| formula | symmetry | functional | electronic density of states near the Fermi level (within about 0.4 eV) [states/eV per atom] |
|---|---|---|---|
| intermetallic YSc3Cu4 | P4/mmm | TM | 0.799 |